α-quartz SiO2 in P3221, S on O's site next to a vacancy of Si, charge -1, spin 1/2, about C1 symmetry, nucleus: Si with 4 O at 1.58 to 1.65 Å, 3.23 Å from the atom with the most spin by PBEsol on HSE06 geometries (remark: this charge is never the stable one; the isotropic part lacks core polarization) -> isotropic ²⁹Si hyperfine parameter A_iso -3.71 MHz, A_dip(²⁹Si) (A∥ = A_iso + 2A_dip) -2.86 MHz
interfacial Ga in the Mo(110)/Si3N4(0001) coincidence interface (beta polymorph of Si3N4), one impurity atom per 1.05 nm², near-coincidence match of 15:2 surface cells, in-plane rotation 19.5°, misfit accommodated by straining Si3N4 3.6% and 1.5% by DFT-PBEsol (remark: not checked against measurements; an idealized interface, with no sites tried inside the Si3N4) -> minimum segregation energy over all sites, relative to a substitutional site in bulk Mo (negative if bound) -0.55 eV
alpha-gallium nitride, Ge_Ga–Mg_Ga complex, charge 0, atom: N with 1 Ge at 1.84 Å, 2 Ga at 1.95 to 1.96 Å and 1 Mg at 2.07 Å, 1.8 Å from the defect by PBEsol ΔSCF on r²SCAN geometries (remark: such values missed their lab check) -> N 1s BE shift vs. pristine crystal 0.00 eV
a single Ni adatom at a B step (with a triangular microfacet) of Au(111) by transition-state theory on r²SCAN+rVV10 (remark: this method missed its lab check on barriers; the adatom is metastable, as it's lower once it enters or rearranges the surface) -> rate constant k(25 °C) per path for hops along the step's lower edge 1.9e+07 s⁻¹, rate constant k(100 °C) per path for hops along the step's lower edge 2e+08 s⁻¹, rate constant k(250 °C) per path for hops along the step's lower edge 2.9e+09 s⁻¹, rate constant k(400 °C) per path for hops along the step's lower edge 1.3e+10 s⁻¹
(-111) face of monoclinic-phase HfO2 hydroxylated to 2.3 terminal and 2.3 bridging OH nm⁻² with 2.3 coadsorbed H2O nm⁻², Cl atom (bonded to Mo; accepting 2 H bonds from O) of intact adsorbed MoO2Cl2, at a coverage of 0.76/nm² by HSE06 ΔSCF on r²SCAN+rVV10 geometries (remark: its lab check passed, but had no case like this; a bond of the surface opens) -> BE(Cl 2p3/2) relative to E_vac of the surface prior to adsorption (single-line experimental calibration) 203.08 eV
the reaction CH3N(CH)CHCH* → CH3NCH* + C2H2* on Co/Si-terminated CoSi2(110) by rev-vdW-DF2 (remark: this method missed its lab check) -> reaction barrier measured from the adsorbed reactant 0.88 eV
niobium arsenide in I4_1md, no. 109, unsupported (001) film with a thickness of 2.95 nm, made, 20 atomic planes, different top and bottom terminations (top: Nb), ordered array of 8.3 F adatoms per nm² on the upper surface, at 300 K, current flow in the poorer-conducting in-plane ⟨100⟩ direction by DFT (r2SCAN) (remark: not checked against measurements) -> Sharvin conductance per unit width with EF shifted by -0.2 eV 9.29 G₀/nm, Sharvin conductance per unit width with EF shifted by -0.1 eV 7.17 G₀/nm, Sharvin conductance per unit width with EF shifted by +0.1 eV 4.28 G₀/nm, Sharvin conductance per unit width with EF shifted by +0.2 eV 4.57 G₀/nm
amorphous Si2N2O with 1.7 NH2, 3.4 OH and 3.4 NH per nm², etch step (*N)(*O)2Si(NH2) + HF(g) + H2O(g) → (*N)(*O)SiF(NH2) + *OH + H2O(g) (HF breaking the Si-O back bond, with H2O as the proton's relay), at the Si that starts bonded to O at 1.63, O at 1.64, N at 1.71 and N at 1.72 Å, whose 1.63 Å bond breaks, 1.18 nm² cell by rev-vdW-DF2//r²SCAN+rVV10 (remark: r2SCAN+rVV10 missed its lab check on barriers; a better way to the gas may need less; a higher saddle may lie on the way; a lower path may exist; its edge-sharing tetrahedra may be unusually reactive; one patch of a glass that a learned potential made; one site of one small amorphous model; the surface is metastable, as it has a lower form) -> overall activation barrier including desorption (largest uphill energy difference from any state to a later one) 1.38 eV
fluorine substituting for oxygen in amorphous gallium zinc oxide with Ga:Zn = 2:1, O site, d(Ga–O) = 1.86, 1.92, 2.02 Å in the defect-free cell by DD-PBE0 (remark: a learned potential made the glass; not checked against measurements; one site in one model) -> Fermi level, counted upwards from the conduction band minimum, at which the ion takes two electrons and parts into a neutral O vacancy and a distant ion (charge +1) -0.20 eV
SiO2 film on (1-100)-oriented 4H-SiC, Si atom (bonded to 2 O at 1.64 to 1.66 Å, 1 C at 1.87 Å and 1 Si at 2.51 Å; 1.5 Å from the defect's centre; 0.4 Å into the amorphous SiO2 from the interface) at an O vacancy (charge 0; 0.3 Å into the amorphous SiO2 from the interface) in a stack by HSE06 ΔSCF (remark: atoms' shifts narrowly missed their lab check; one small model of the interface; the frozen core made Si's shifts 12% too large in test molecules; includes this model's interface dipole) -> Si 2p core-level shift relative to the mean binding energy inside defect-free 4H-SiC 0.87 eV
overall reaction 4 TiF4(g) + 6 SiH2Cl2(g) → TiSi2(s) + 3 TiCl4(g) + 4 SiF4(g) + 6 H2(g) by ωB97M-V with measured sublimation enthalpies and rev-vdW-DF2's formation energy of the solid (remark: this method missed its lab check) -> ΔHr at 298 K -5.39 eV
amorphous In-Ga-Zn oxide (In:Ga:Zn = 1:1:2), O atom (bonded to 1 Ga and 3 Zn; 3.42 Å from the defect) at an O vacancy (charge +2; the missing O was bonded to 4 Zn; nearest metals Zn at 2.2 Å, Zn at 2.5 Å, Zn at 2.6 Å, Ga at 3.3 Å and Ga at 3.6 Å) by DFT (r2SCAN) (remark: such values missed their lab check; a learned potential made the glass) -> oxygen-17 quadrupolar coupling C_Q 2.58 MHz, electric-field-gradient (EFG) asymmetry η 0.86